Relaxed structures from a DFT study of these cases:
- a Ga vacancy with added 2 H near the interface of Al2O3 on GaN(0001)
- a Ga vacancy near the interface of Al2O3 on GaN(0001)

They can include metastable forms and reference structures, such as a clean host or a free molecule. Learned potentials proposed many of the starting structures, and made any amorphous part.

A periodic cell (Al52Ga74H6N75O79, charge +1, net moment 2 μB), relaxed in r2SCAN:
286
Lattice="11.4785 0 0 -0.4415 11.47 0 -0.3313 -0.3754 23.6772" pbc="T T T"
N 7.86 5.503 0.045
N 0.792 10.095 0.037
N 8.739 2.465 0.107
N 2.524 4.011 0.086
N 10.951 4.795 0.115
N 6.537 0.18 0.226
N 0.334 1.696 0.185
N 4.749 6.268 0.163
N 1.684 7.07 0.249
N 6.963 8.558 0.152
N 3.905 9.371 0.186
N 10.044 7.838 0.293
N 9.15 10.894 0.283
Ga 5.156 1.49 0.664
Ga 2.157 2.2 0.692
Ga 7.352 3.744 0.664
Ga 4.309 4.477 0.745
Ga 2.542 10.632 0.733
Ga 8.298 0.741 0.838
Ga 10.473 3.021 0.753
Ga 1.22 5.252 0.79
Ga 9.576 6.012 0.794
Ga 6.552 6.756 0.764
Ga 3.482 7.579 0.804
Ga 0.341 8.366 0.824
Ga 5.669 9.836 0.813
Ga 10.963 11.345 0.784
Ga 8.683 9.089 0.877
N 5.187 1.455 2.661
N 2.113 2.216 2.667
N 10.503 2.988 2.712
N 7.398 3.742 2.672
N 4.308 4.503 2.712
N 1.229 5.278 2.739
N 6.531 6.799 2.729
N 3.439 7.573 2.749
N 2.542 10.635 2.705
N 10.955 11.39 2.734
N 8.287 0.707 2.77
N 9.615 6.029 2.751
N 0.357 8.343 2.766
N 8.725 9.103 2.804
N 5.652 9.869 2.755
Ga 3.435 0.951 3.331
Ga 0.355 1.714 3.347
Ga 5.644 3.227 3.326
Ga 6.511 0.198 3.36
Ga 8.731 2.498 3.362
Ga 2.55 3.988 3.353
Ga 10.945 4.762 3.38
Ga 7.845 5.51 3.353
Ga 4.766 6.284 3.352
Ga 1.677 7.056 3.387
Ga 10.062 7.815 3.382
Ga 6.959 8.58 3.397
Ga 3.874 9.367 3.357
Ga 0.797 10.126 3.391
Ga 9.18 10.898 3.383
N 6.519 0.201 5.311
N 3.427 0.962 5.29
N 0.349 1.72 5.306
N 8.744 2.49 5.32
N 5.646 3.244 5.289
N 2.541 4.003 5.315
N 10.946 4.769 5.336
N 7.852 5.535 5.306
N 4.762 6.307 5.307
N 1.667 7.062 5.34
N 10.065 7.828 5.337
N 6.967 8.605 5.34
N 3.873 9.372 5.309
N 0.786 10.129 5.341
N 9.181 10.902 5.331
Ga 5.187 1.47 5.944
Ga 7.408 3.758 5.948
Ga 4.314 4.519 5.926
Ga 6.533 6.814 5.947
Ga 3.437 7.587 5.947
Ga 2.557 10.655 5.949
Ga 11.383 -0.051 5.969
Ga 8.288 0.704 5.958
Ga 2.104 2.224 5.972
Ga 10.51 2.987 5.979
Ga 1.226 5.279 5.988
Ga 9.612 6.043 5.962
Ga 0.346 8.343 5.976
Ga 8.743 9.116 5.965
Ga 5.635 9.89 5.954
N -0.085 -0.052 7.916
N 8.296 0.693 7.909
N 5.18 1.475 7.888
N 2.099 2.226 7.932
N 10.523 2.983 7.939
N 7.42 3.763 7.893
N 4.314 4.534 7.868
N 9.614 6.047 7.91
N 6.549 6.833 7.888
N 3.435 7.597 7.895
N 0.352 8.344 7.945
N 8.765 9.117 7.912
N 5.634 9.903 7.899
N 2.558 10.661 7.89
N 1.221 5.287 7.958
Ga 8.743 2.476 8.543
Ga 5.643 3.258 8.504
Ga 4.78 6.319 8.493
Ga 6.981 8.636 8.514
Ga 3.868 9.386 8.54
Ga 0.8 10.135 8.522
Ga 6.516 0.223 8.553
Ga 3.431 0.96 8.584
Ga 0.352 1.7 8.636
Ga 2.575 4.002 8.557
Ga 10.911 4.777 8.591
Ga 7.852 5.547 8.563
Ga 1.686 7.082 8.558
Ga 10.064 7.816 8.563
Ga 9.199 10.903 8.576
N 5.64 3.282 10.421
N 4.804 6.337 10.41
N 6.977 8.686 10.439
N 0.881 10.355 10.433
N 6.492 0.269 10.495
N 3.414 0.972 10.535
N 8.744 2.477 10.475
N 2.603 4.008 10.514
N 7.825 5.547 10.516
N 1.781 7.012 10.533
N 9.953 7.753 10.505
N 3.857 9.398 10.481
N 9.219 10.909 10.522
N 0.348 1.683 10.627
N 10.881 4.779 10.561
H 1.139 7.669 10.976
H 10.813 8.051 10.963
Ga 7.394 3.743 11.062
Ga 4.385 4.578 11.084
Ga 1.22 5.229 11.054
Ga 6.53 6.881 11.087
Ga 3.547 7.611 11.116
Ga 8.727 9.156 11.125
Ga 5.64 9.944 11.066
Ga 8.279 0.701 11.177
Ga 5.167 1.555 11.174
Ga 2.129 2.247 11.235
Ga 10.471 2.964 11.16
Ga 2.597 10.66 11.241
Ga -0.095 -0.144 11.327
Ga 9.529 6.012 11.323
H 8.316 0.62 12.707
O 6.629 7.398 12.839
O 4.82 1.962 12.931
O 7.323 3.384 12.878
O 4.781 4.791 12.916
O 1.097 5.049 12.867
O 3.908 7.501 12.904
O 9.097 8.971 12.918
O 5.363 9.981 12.877
O 1.834 2.486 13.071
O 10.382 3.02 13.08
O 9.024 6.103 13.144
O -0.197 10.742 13.067
O 2.597 10.877 13.099
O 0.192 7.84 13.407
Al 8.188 7.681 13.7
Al 5.609 3.324 13.756
Al 0.481 3.621 13.83
Al 5.332 8.361 13.827
Al 8.719 2.899 13.9
Al 4.025 6.058 13.947
Al 4.199 10.859 13.94
Al 0.826 6.387 14.01
Al 10.661 9.204 14.013
Al 1.156 11.217 14.32
Al 2.819 2.454 14.573
O 8.648 1.315 14.74
O -0.312 5.185 14.847
O 2.442 6.165 14.799
Al 9.313 5.711 14.941
O 6.97 8.617 14.871
O 5.517 0.467 15.006
O 4.122 3.631 15.003
O 4.262 9.4 14.975
O 0.383 0.859 15.122
O 5.104 6.852 15.061
O 9.528 7.571 15.137
O 3.012 0.798 15.241
O 6.646 2.962 15.23
O 8.967 3.989 15.215
O 9.476 10.221 15.201
O 0.764 9.759 15.283
Al 10.136 0.484 15.367
O 1.346 3.185 15.404
Al 7.018 1.155 15.587
O 7.504 5.903 15.702
Al 7.991 9.624 15.946
Al 6.508 7.311 16.148
Al 7.45 4.191 16.323
Al 4.486 0.839 16.498
Al 2.406 6.474 16.54
O 7.27 11.086 16.546
Al 0.604 1.961 16.64
Al -0.177 5.014 16.641
Al 4.345 3.97 16.74
Al 4.054 9.141 16.662
O 10.319 1.378 16.869
O 0.745 6.416 16.943
O 2.56 8.208 16.86
Al 0.987 9.16 16.898
O 9.724 5.797 16.993
Al 9.601 7.585 17.03
O 7.958 8.28 17.122
O 6.14 1.418 17.202
O 3.813 2.373 17.28
O 5.917 4.502 17.396
O 3.243 5.214 17.449
O 5.309 8.038 17.358
O 10.781 8.867 17.427
O -0.073 3.509 17.537
O 3.956 10.745 17.452
O 8.493 3.79 17.803
Al 9.572 2.439 18.037
Al 7.15 0.353 18.071
O 1.508 1.39 18.118
O 1.562 9.866 18.497
Al 9.055 5.337 18.71
O 8.485 1.175 18.772
Al 3.28 2.316 18.959
O 9.695 7.215 19.02
Al 5.063 7.67 19.072
Al 10.267 9.286 19.105
Al 1.52 -0.018 19.218
Al 5.883 4.631 19.212
O 5.898 10.779 19.239
Al 4.081 10.651 19.35
O -0.635 11.005 19.306
Al 0.295 3.447 19.409
O 2.116 3.67 19.359
Al 2.919 5.314 19.383
O 3.742 8.809 19.442
O 8.681 10.109 19.368
O 10.557 2.171 19.532
O 10.693 4.94 19.497
O 4.643 6.008 19.46
O 1.672 6.64 19.479
O 3.389 0.608 19.609
Al 9.853 0.48 19.683
O 4.79 3.268 19.681
O 7.526 5.205 19.717
Al 1.937 8.443 19.656
Al -0.195 6.661 19.818
O 6.493 8.082 19.945
Al 7.105 9.675 19.858
O 0.109 8.503 20.086
O 1.569 -0.271 21.147
O 0.53 3.602 21.332
O 3.033 5.131 21.314
O 3.977 10.628 21.329
O 9.314 0.623 21.42
O 6.718 2.075 21.357
Al 5.227 2.935 21.545
O 5.802 4.763 21.543
O 2.031 8.655 21.48
O 3.401 2.285 21.572
O 8.952 3.855 21.587
Al 7.597 5.13 21.642
O 10.792 6.325 21.57
O 7.229 9.756 21.635
Al 3.162 0.459 21.666
O 8.019 6.918 21.736
O 4.826 7.644 21.756
O 10.022 9.263 21.754
Al 0.465 9.594 21.755
Al 8.342 2.129 21.885
Al 2.229 3.637 21.868
Al 10.601 4.523 21.893
Al 6.627 8.066 21.881
Al 4.474 5.896 21.965
Al 3.662 9.008 22
Al 9.628 7.527 22.137
Al 8.753 10.472 22.136
H -0.017 1.301 22.84
H 6.239 -0.221 22.881
H 1.346 6.722 22.905
N 3.09 0.515 23.654
N 5.258 2.87 23.657

A periodic cell (Al52Ga74H6N75O79, charge +1, net moment 2 μB), relaxed in r2SCAN:
286
Lattice="11.4785 0 0 -0.4415 11.47 0 -0.3313 -0.3754 23.6772" pbc="T T T"
N 7.862 5.503 0.043
N 0.793 10.095 0.035
N 8.74 2.465 0.105
N 2.526 4.011 0.084
N 10.952 4.795 0.111
N 6.965 8.559 0.149
N 6.54 0.181 0.225
N 0.336 1.695 0.183
N 4.751 6.269 0.159
N 1.686 7.071 0.246
N 3.907 9.373 0.184
N 10.045 7.839 0.291
N 9.152 10.894 0.281
Ga 5.157 1.49 0.663
Ga 2.159 2.2 0.69
Ga 10.475 3.02 0.75
Ga 7.354 3.744 0.662
Ga 4.311 4.477 0.74
Ga 2.543 10.633 0.731
Ga 8.301 0.742 0.838
Ga 1.221 5.252 0.786
Ga 9.578 6.012 0.791
Ga 6.554 6.757 0.76
Ga 3.485 7.58 0.801
Ga 0.342 8.367 0.821
Ga 5.671 9.837 0.811
Ga 10.965 11.345 0.783
Ga 8.685 9.09 0.876
N 5.189 1.454 2.659
N 2.115 2.214 2.666
N 10.506 2.986 2.709
N 7.4 3.741 2.67
N 4.311 4.502 2.707
N 1.231 5.277 2.735
N 9.616 6.028 2.747
N 6.534 6.8 2.725
N 3.442 7.574 2.746
N 2.544 10.635 2.703
N 10.958 11.388 2.732
N 8.291 0.706 2.77
N 0.359 8.344 2.763
N 8.728 9.103 2.803
N 5.655 9.869 2.753
Ga 3.437 0.949 3.331
Ga 0.358 1.712 3.347
Ga 5.646 3.227 3.324
Ga 2.553 3.987 3.348
Ga 4.769 6.283 3.347
Ga 6.514 0.198 3.359
Ga 8.734 2.497 3.361
Ga 10.946 4.76 3.374
Ga 7.846 5.51 3.35
Ga 1.678 7.056 3.382
Ga 10.064 7.814 3.38
Ga 6.962 8.58 3.396
Ga 3.877 9.369 3.355
Ga 0.8 10.125 3.392
Ga 9.184 10.897 3.386
N 6.523 0.201 5.31
N 3.429 0.96 5.291
N 0.352 1.716 5.307
N 8.746 2.488 5.318
N 5.647 3.245 5.287
N 2.545 4.001 5.307
N 10.945 4.765 5.328
N 7.853 5.534 5.303
N 4.766 6.307 5.301
N 1.67 7.06 5.335
N 10.068 7.825 5.334
N 6.971 8.605 5.339
N 3.875 9.377 5.306
N 0.79 10.126 5.34
N 9.188 10.9 5.335
Ga 5.19 1.47 5.943
Ga 7.41 3.757 5.946
Ga 4.315 4.521 5.924
Ga 6.534 6.814 5.947
Ga 3.442 7.59 5.934
Ga 11.391 -0.056 5.979
Ga 8.292 0.702 5.958
Ga 2.106 2.223 5.97
Ga 10.512 2.984 5.977
Ga 1.226 5.274 5.974
Ga 9.613 6.04 5.958
Ga 0.348 8.341 5.974
Ga 8.748 9.113 5.966
Ga 5.639 9.89 5.954
Ga 2.557 10.654 5.957
N -0.07 -0.061 7.93
N 8.302 0.689 7.908
N 5.185 1.477 7.886
N 2.102 2.229 7.929
N 10.524 2.977 7.936
N 7.421 3.761 7.891
N 4.313 4.539 7.866
N 1.216 5.277 7.938
N 9.612 6.041 7.905
N 6.549 6.835 7.888
N 3.442 7.605 7.878
N 0.356 8.341 7.941
N 8.773 9.112 7.913
N 5.64 9.904 7.899
N 2.555 10.663 7.9
Ga 8.744 2.473 8.542
Ga 5.642 3.262 8.502
Ga 4.776 6.327 8.49
Ga 1.691 7.074 8.521
Ga 6.987 8.636 8.515
Ga 3.872 9.39 8.539
Ga 6.521 0.225 8.553
Ga 3.434 0.967 8.581
Ga 0.357 1.699 8.635
Ga 2.572 4.006 8.552
Ga 10.909 4.772 8.584
Ga 7.849 5.545 8.559
Ga 10.071 7.806 8.562
Ga 0.809 10.128 8.556
Ga 9.206 10.899 8.577
N 5.635 3.292 10.418
N 4.79 6.355 10.41
N 6.993 8.69 10.441
N 6.497 0.276 10.495
N 3.417 0.989 10.53
N 8.744 2.475 10.474
N 2.597 4.015 10.512
N 7.809 5.546 10.513
N 1.865 6.924 10.461
N 9.967 7.729 10.505
N 3.863 9.418 10.48
N 0.867 10.191 10.497
N 9.234 10.907 10.52
N 0.356 1.675 10.627
N 10.869 4.769 10.556
H 0.712 9.266 10.896
H 10.854 7.948 10.959
Ga 7.391 3.739 11.059
Ga 4.38 4.59 11.081
Ga 1.194 5.23 11.057
Ga 6.527 6.891 11.088
Ga 3.528 7.647 11.131
Ga 8.755 9.149 11.122
Ga 5.651 9.95 11.065
Ga 8.288 0.695 11.175
Ga 5.167 1.564 11.17
Ga 2.13 2.253 11.238
Ga 10.474 2.951 11.157
Ga 2.596 10.693 11.223
Ga -0.069 -0.146 11.313
Ga 9.514 5.998 11.32
H 8.323 0.619 12.705
O 6.63 7.403 12.84
O 4.821 1.972 12.928
O 7.323 3.39 12.877
O 4.779 4.8 12.912
O 1.089 5.057 12.867
O 3.906 7.511 12.908
O 9.103 8.976 12.919
O 5.368 9.984 12.876
O 1.832 2.497 13.072
O 10.381 3.023 13.078
O 9.023 6.105 13.143
O -0.196 10.76 13.069
O 2.599 10.893 13.091
O 0.191 7.856 13.425
Al 8.193 7.687 13.699
Al 5.609 3.332 13.752
Al 0.476 3.628 13.831
Al 5.334 8.366 13.828
Al 8.719 2.902 13.897
Al 4.023 6.064 13.948
Al 4.2 10.863 13.932
Al 0.823 6.396 14.009
Al 10.663 9.227 14.014
Al 1.158 11.234 14.317
Al 2.816 2.468 14.576
O 8.645 1.32 14.74
O -0.316 5.192 14.845
O 2.439 6.171 14.797
Al 9.309 5.713 14.942
O 6.971 8.621 14.871
O 5.512 0.471 15.002
O 4.12 3.645 15.001
O 4.261 9.406 14.971
O 0.381 0.874 15.119
O 5.104 6.857 15.06
O 9.52 7.569 15.139
O 3.007 0.812 15.242
O 6.641 2.966 15.229
O 8.966 3.99 15.214
O 9.478 10.226 15.202
O 0.767 9.78 15.286
Al 10.135 0.491 15.365
O 1.343 3.198 15.407
Al 7.014 1.159 15.584
O 7.501 5.903 15.704
Al 7.992 9.628 15.946
Al 6.509 7.314 16.147
Al 7.448 4.193 16.324
Al 4.483 0.844 16.494
Al 2.403 6.477 16.54
O 7.268 11.089 16.544
Al 0.602 1.965 16.64
Al -0.178 5.013 16.639
Al 4.346 3.977 16.74
Al 4.052 9.144 16.658
O 10.318 1.377 16.872
O 0.745 6.412 16.949
O 2.557 8.212 16.856
Al 0.988 9.171 16.897
O 9.723 5.797 16.994
Al 9.601 7.586 17.029
O 7.958 8.284 17.123
O 6.137 1.421 17.2
O 3.813 2.379 17.277
O 5.917 4.505 17.398
O 3.245 5.221 17.449
O 5.307 8.042 17.356
O 10.783 8.868 17.424
O 3.954 10.748 17.448
O -0.079 3.51 17.538
O 8.492 3.791 17.803
Al 9.571 2.441 18.037
Al 7.148 0.356 18.068
O 1.508 1.395 18.119
O 1.563 9.871 18.498
Al 9.055 5.338 18.709
O 8.482 1.176 18.773
Al 3.279 2.32 18.956
O 9.697 7.217 19.019
Al 5.063 7.673 19.07
Al 10.268 9.287 19.102
Al 1.52 -0.013 19.218
Al 5.883 4.633 19.214
O 5.898 10.78 19.235
Al 4.08 10.654 19.346
O -0.635 11.007 19.305
Al 0.294 3.448 19.408
O 2.116 3.673 19.357
Al 2.919 5.317 19.381
O 3.742 8.812 19.44
O 8.682 10.11 19.366
O 10.556 2.172 19.533
O 10.692 4.94 19.5
O 4.643 6.011 19.462
O 1.673 6.643 19.479
O 3.39 0.612 19.607
Al 9.852 0.481 19.68
O 4.79 3.27 19.68
O 7.527 5.207 19.717
Al 1.937 8.446 19.654
Al -0.194 6.663 19.816
O 6.493 8.083 19.942
Al 7.106 9.677 19.854
O 0.109 8.506 20.084
O 1.569 -0.268 21.146
O 0.531 3.601 21.33
O 3.033 5.132 21.312
O 3.977 10.63 21.326
O 9.314 0.623 21.419
O 6.719 2.075 21.355
Al 5.228 2.936 21.542
O 5.803 4.763 21.541
O 2.032 8.658 21.479
O 3.402 2.286 21.571
O 8.952 3.856 21.585
Al 7.598 5.131 21.64
O 10.794 6.328 21.569
O 7.229 9.757 21.631
Al 3.164 0.461 21.664
O 8.02 6.919 21.734
O 4.827 7.647 21.754
O 10.023 9.265 21.753
Al 0.466 9.596 21.753
Al 8.343 2.129 21.883
Al 2.23 3.638 21.866
Al 10.602 4.525 21.888
Al 6.628 8.068 21.878
Al 4.475 5.897 21.96
Al 3.663 9.01 21.997
Al 9.63 7.528 22.135
Al 8.753 10.473 22.134
H -0.014 1.3 22.838
H 6.242 -0.22 22.88
H 1.348 6.723 22.902
N 3.092 0.515 23.653
N 5.26 2.87 23.655

A periodic cell (Al52Ga74H6N75O79, charge +1, net moment 2 μB), relaxed in r2SCAN:
286
Lattice="11.4785 0 0 -0.4415 11.47 0 -0.3313 -0.3754 23.6772" pbc="T T T"
N 7.865 5.507 0.04
N 0.796 10.099 0.037
N 8.744 2.467 0.111
N 2.531 4.014 0.085
N 10.957 4.796 0.127
N 6.965 8.563 0.149
N 6.543 0.184 0.225
N 0.34 1.698 0.187
N 4.751 6.274 0.165
N 1.688 7.074 0.248
N 3.908 9.375 0.189
N 10.049 7.842 0.291
N 9.157 10.895 0.29
Ga 5.165 1.494 0.67
Ga 2.162 2.203 0.699
Ga 7.359 3.747 0.672
Ga 2.548 10.638 0.741
Ga 8.302 0.743 0.846
Ga 10.479 3.018 0.764
Ga 4.317 4.48 0.75
Ga 1.229 5.255 0.796
Ga 9.579 6.014 0.8
Ga 6.557 6.76 0.768
Ga 3.486 7.583 0.814
Ga 0.347 8.368 0.829
Ga 5.674 9.841 0.818
Ga 10.969 11.349 0.793
Ga 8.686 9.09 0.884
N 5.192 1.46 2.659
N 2.118 2.22 2.668
N 10.507 2.989 2.716
N 7.399 3.747 2.671
N 4.314 4.507 2.711
N 1.234 5.282 2.738
N 9.615 6.032 2.749
N 6.535 6.804 2.727
N 2.546 10.64 2.705
N 10.96 11.393 2.737
N 8.291 0.71 2.773
N 3.444 7.579 2.752
N 0.36 8.348 2.766
N 8.727 9.107 2.807
N 5.655 9.874 2.755
Ga 3.439 0.956 3.331
Ga 0.359 1.718 3.348
Ga 5.645 3.233 3.328
Ga 2.556 3.995 3.348
Ga 6.512 0.203 3.36
Ga 8.73 2.504 3.359
Ga 10.947 4.767 3.37
Ga 7.843 5.516 3.351
Ga 4.77 6.29 3.351
Ga 1.68 7.061 3.383
Ga 10.063 7.819 3.377
Ga 6.957 8.585 3.395
Ga 3.877 9.376 3.357
Ga 0.802 10.131 3.392
Ga 9.183 10.904 3.383
N 6.521 0.203 5.313
N 3.434 0.962 5.292
N 0.355 1.721 5.31
N 8.743 2.494 5.318
N 5.648 3.247 5.292
N 2.55 4.007 5.308
N 10.948 4.772 5.324
N 7.851 5.538 5.306
N 4.769 6.311 5.308
N 1.673 7.063 5.337
N 10.068 7.828 5.332
N 6.967 8.608 5.34
N 3.878 9.38 5.311
N 0.792 10.129 5.344
N 9.188 10.907 5.334
Ga 8.29 0.707 5.945
Ga 5.194 1.471 5.941
Ga 7.41 3.761 5.943
Ga 4.321 4.523 5.92
Ga 9.614 6.039 5.941
Ga 6.538 6.817 5.946
Ga 3.447 7.592 5.93
Ga 8.745 9.116 5.942
Ga 2.563 10.656 5.949
Ga -0.085 -0.055 5.965
Ga 2.117 2.227 5.953
Ga 10.51 2.991 5.957
Ga 1.23 5.276 5.964
Ga 0.35 8.339 5.957
Ga 5.642 9.892 5.953
N -0.071 -0.056 7.931
N 8.295 0.699 7.903
N 5.183 1.479 7.894
N 2.116 2.235 7.917
N 10.516 2.993 7.921
N 7.418 3.768 7.896
N 4.318 4.543 7.87
N 1.218 5.279 7.939
N 9.611 6.041 7.894
N 6.553 6.842 7.898
N 3.443 7.608 7.882
N 0.354 8.338 7.936
N 8.767 9.12 7.893
N 5.642 9.908 7.909
N 2.559 10.662 7.901
Ga 6.517 0.231 8.549
Ga 8.74 2.482 8.523
Ga 5.64 3.265 8.497
Ga 2.577 4.013 8.538
Ga 4.777 6.331 8.48
Ga 1.692 7.074 8.514
Ga 10.063 7.815 8.519
Ga 6.991 8.645 8.511
Ga 3.875 9.391 8.534
Ga 0.815 10.123 8.523
Ga 9.188 10.902 8.533
Ga 3.433 0.966 8.573
Ga 0.361 1.73 8.569
Ga 10.909 4.783 8.567
Ga 7.852 5.551 8.552
N 5.635 3.286 10.426
N 4.795 6.355 10.409
N 9.827 7.709 10.443
N 6.497 0.281 10.507
N 3.406 0.968 10.538
N 8.743 2.482 10.464
N 2.604 4.016 10.508
N 7.822 5.55 10.523
N 1.87 6.922 10.459
N 7.004 8.703 10.452
N 3.864 9.415 10.488
N 0.858 10.155 10.488
N 9.22 10.912 10.491
N 0.363 1.722 10.562
N 10.873 4.778 10.557
H 0.616 9.234 10.863
Ga 1.201 5.23 11.047
Ga -0.057 -0.091 11.076
Ga 10.469 2.965 11.129
Ga 7.392 3.737 11.056
Ga 4.385 4.591 11.07
Ga 6.532 6.898 11.061
Ga 3.532 7.641 11.124
Ga 8.776 9.169 11.147
Ga 5.651 9.954 11.062
Ga 8.286 0.709 11.161
Ga 5.157 1.558 11.169
Ga 2.135 2.257 11.214
Ga 2.586 10.669 11.227
Ga 9.542 6.004 11.331
H 8.388 0.625 12.694
O 6.598 7.391 12.828
O 4.802 1.941 12.945
O 7.319 3.358 12.876
O 4.775 4.777 12.914
O 1.087 5.026 12.863
O 3.889 7.499 12.914
O 5.367 9.978 12.882
O 9.125 8.95 12.96
O -0.203 11.039 12.964
O 1.824 2.462 13.057
O 10.384 2.978 13.069
O 2.576 10.846 13.122
O 9.027 6.116 13.165
H 11.197 0.274 13.377
O 0.21 7.825 13.478
Al 5.602 3.312 13.748
Al 8.139 7.663 13.677
Al 0.474 3.597 13.82
Al 5.31 8.353 13.824
Al 8.721 2.875 13.892
Al 4.025 6.044 13.939
Al 4.207 10.853 13.934
Al 0.845 6.35 14.017
Al 10.562 8.958 14.249
Al 1.212 11.213 14.394
Al 2.823 2.446 14.55
O 8.631 1.305 14.771
O 2.451 6.13 14.802
O -0.31 5.164 14.854
O 6.965 8.6 14.87
O 5.488 0.467 15.029
O 4.113 3.614 15.007
Al 9.32 5.701 14.952
O 4.264 9.4 14.981
O 0.308 0.805 15.122
O 5.098 6.84 15.059
O 6.629 2.961 15.235
O 8.958 3.977 15.201
O 9.574 7.593 15.169
O 9.447 10.197 15.237
O 2.973 0.792 15.267
O 0.692 9.738 15.276
O 1.334 3.136 15.383
Al 10.057 0.455 15.49
Al 6.991 1.165 15.601
O 7.517 5.91 15.672
Al 7.95 9.604 15.973
Al 6.491 7.288 16.149
Al 7.446 4.194 16.312
Al 4.474 0.841 16.53
Al 2.408 6.477 16.536
Al 0.594 1.959 16.647
O 7.284 11.094 16.566
Al 4.339 3.968 16.744
Al -0.176 5.025 16.655
Al 4.053 9.142 16.671
O 2.553 8.216 16.83
O 10.313 1.384 16.926
O 0.735 6.448 16.915
Al 0.972 9.138 16.91
O 9.714 5.795 16.979
Al 9.589 7.576 17.099
O 7.938 8.249 17.125
O 6.138 1.417 17.218
O 3.814 2.374 17.303
O 5.917 4.518 17.387
O 3.232 5.214 17.444
O 5.302 8.031 17.354
O 10.761 8.88 17.44
O -0.055 3.514 17.53
O 3.953 10.742 17.459
O 8.488 3.798 17.796
Al 7.153 0.364 18.096
O 1.488 1.356 18.086
Al 9.561 2.458 18.074
O 1.55 9.858 18.491
Al 9.053 5.333 18.719
O 8.479 1.194 18.8
Al 3.338 2.335 19.009
O 9.687 7.204 19.01
Al 5.064 7.673 19.078
Al 10.274 9.312 19.13
Al 1.528 -0.014 19.215
Al 5.893 4.642 19.22
O 5.898 10.778 19.244
O 8.675 10.119 19.339
O -0.633 11.017 19.331
Al 0.309 3.457 19.413
O 2.132 3.663 19.351
Al 2.923 5.316 19.387
O 4.645 6.008 19.442
O 3.735 8.808 19.422
Al 4.082 10.648 19.365
O 10.562 2.189 19.547
O 10.708 4.949 19.457
O 1.671 6.638 19.465
O 3.392 0.608 19.597
Al 9.857 0.495 19.699
O 4.821 3.271 19.687
O 7.534 5.207 19.719
Al 1.935 8.442 19.662
Al -0.196 6.658 19.822
O 6.497 8.087 19.939
Al 7.111 9.678 19.863
O 0.107 8.493 20.079
O 1.581 -0.272 21.143
O 0.539 3.627 21.324
O 3.042 5.134 21.306
O 3.974 10.624 21.322
O 9.319 0.624 21.427
O 6.731 2.081 21.353
O 3.404 2.289 21.547
O 5.807 4.775 21.538
O 2.033 8.656 21.477
Al 5.247 2.942 21.575
O 8.963 3.86 21.584
O 10.782 6.318 21.56
O 7.241 9.758 21.632
Al 3.165 0.461 21.683
Al 7.604 5.136 21.663
O 8.023 6.925 21.729
O 4.826 7.649 21.743
O 10.024 9.268 21.736
Al 0.473 9.602 21.771
Al 8.349 2.134 21.9
Al 2.236 3.644 21.878
Al 10.607 4.522 21.924
Al 6.63 8.071 21.89
Al 4.477 5.901 21.979
Al 3.661 9.008 22.014
Al 9.63 7.53 22.143
Al 8.759 10.476 22.152
H -0.012 1.302 22.842
H 6.248 -0.216 22.88
H 1.354 6.727 22.905
N 3.097 0.521 23.652
N 5.263 2.875 23.65
